DFT results

crystal & space group & functional & transverse sound velocity vt of the polycrystalline aggregate [km/s] & elastic-constant Debye temperature TD [K] \\
\hline
La2Pd2Si & Immm & DFT (PBEsol) & 1.908 & 230.1 \\
ordered In0.2Ga0.8P & R3m & DFT (PBEsol) & 3.299 & 394.6 \\
Sc3Co2PdAg3Zn3 & Imm2 & PET-OMat-S (machine-learned potential) & 1.565 & 208.4 \\
Mo2Nb & Fmmm & DFT (PBEsol) & 3.248 & 429.9 \\
NaTlCdS2 & C2/m & DFT (PBEsol) & 1.573 & 178.7 \\
Ga2SSeTe & Cc & PET-OMAD-S (machine-learned potential) & 1.971 & 216.5 \\
FrCoF6 & R-3 & DFT (PBEsol) & 0.978 & 126.1 \\
Mg6S2SeTe3 & Cm & r2SCAN meta-GGA & 2.225 & 243.4 \\
ScZrCoZn & P4mm & HSE06 hybrid DFT & 3.256 & 411.0 \\
AsAuCsRb & Ama2 & DFT (PBEsol) & 1.053 & 109.1 \\
AsBiO4Y4 & Cmmm & HSE12s & 2.426 & 302.1 \\
ordered Ba0.5Ca0.5MgAu2Sn & C222 & PET-MAD-S 1.6 (machine-learned potential) & 1.515 & 175.5 \\
AlCuHg2SSe3 & Cm & DFT (PBEsol) & 1.750 & 203.5 \\
BGa2NP2 & Cm & DFT (PBEsol) & 4.394 & 600.7 \\
ordered Mg0.5Cd0.25Hg0.25Se & I-4 & MACE-MPA-0 (machine-learned potential) & 1.772 & 193.0 \\
ordered PbHf0.5Ti0.5O3 & Imm2 & HISS+SOC & 2.605 & 360.4 \\